Calculated properties

TiGeSi2N4O2 (P1) by SevenNet-0 (machine-learned potential) => Debye temperature from elastic constants 574.4 K
ordered Mg0.75Zn0.25SiN2 (R-3m, No. 166) by SevenNet-l3i5 (machine-learned potential) => Debye temperature from elastic constants 848.0 K
ScTaO4 (I-4m2) by DFT-PBEsol => Debye temperature from elastic constants 427.6 K
CsTlSnCl6 (F-43m, No. 216) by DFT (LDA) => Debye temperature from elastic constants 195.9 K
Ge2HfSiN4O2 (P1, No. 1) by MACE-MPA-0+D3(BJ) (machine-learned potential) => Debye temperature from elastic constants 388.8 K
Ti3Co3Si2Ge (P-6) by PET-OMat-S (machine-learned potential) => Debye temperature from elastic constants 525.5 K
ordered AlP0.25Sb0.75 (Amm2, No. 38) by PET-OMAD-S (machine-learned potential) => Debye temperature from elastic constants 299.9 K
Pb5S4Se (Immm) by DFT-PBE => Debye temperature from elastic constants 216.5 K
ordered Mg0.5Zn1.5SnO4 (R-3m, No. 166) by DFT-PBE => Debye temperature from elastic constants 434.8 K
SnGe2SeTe2 (P3m1, No. 156) by DFT-PBEsol => Debye temperature from elastic constants 244.9 K
Zn4SO3 (P-43m) by PET-OMAD-S+D3(BJ) (machine-learned potential) => Debye temperature from elastic constants 335.5 K
ordered In0.5AlGa0.5O3 (R3, No. 146) by MACE-MPA-0 (machine-learned potential) => Debye temperature from elastic constants 637.3 K
Mn3Co2IrGe6 (Cmmm) by MACE-MPA-0 (machine-learned potential) => Debye temperature from elastic constants 403.6 K
In3PAs2 (Imm2, No. 44) by DFT-PBE (remark: doubtful) => Debye temperature from elastic constants 242.8 K
ZrSnGe2O8 (P-1) by rigid-ion Morse (force field) => Debye temperature from elastic constants 683.5 K
V2Pt5NiSi8 (Pm, No. 6) by SevenNet-l3i5 (machine-learned potential) => Debye temperature from elastic constants 318.5 K
Ga2Al2SiO8 (C2/m, No. 12) by DFT-PBEsol => Debye temperature from elastic constants 696.5 K
Mg10AlIn3 (Cm) by PET-MAD-S 1.6 (machine-learned potential) => Debye temperature from elastic constants 313.5 K
ordered Ga0.5Al0.5BN2 (Cm, No. 8) by PET-OMat-S+D3(BJ) (machine-learned potential) => Debye temperature from elastic constants 994.2 K
zincblende Si0.5Ge0.5 by Tersoff (force field) => Debye temperature from elastic constants 453.0 K
Cs3AgCl4 (Pm-3m, No. 221) by MACE-MPA-0 (machine-learned potential) => Debye temperature from elastic constants 115.7 K
CuAu-ordered GaSb0.5As0.5 (P-4m2, No. 115) by MACE-MPA-0 (machine-learned potential) => Debye temperature from elastic constants 254.1 K
Mg3HgZn4S8 (R3m) by PET-OMAD-S (machine-learned potential) => Debye temperature from elastic constants 294.5 K
Ba2SeS (P4/mmm) by PBEsol+D3 => Debye temperature from elastic constants 232.6 K